First-principles data

Calculations on TiZrLi4Si2O10 (P4mm, tetragonal) ((001)-plane biaxial strain: +2.4%) with rigid-ion Morse (force field) yield an elastic strain energy of 11.97 meV per atom and a mean in-plane stress (negative in compression) of 7.476 GPa.
Calculations on 4H-germanium (P63/mmc, hexagonal) (under +2.25% shear between [1-100] and [0001]) with PET-OMat-S (machine-learned potential) yield an elastic strain energy of 1.313 meV per atom and a shearing stress (τ) of 0.791 GPa.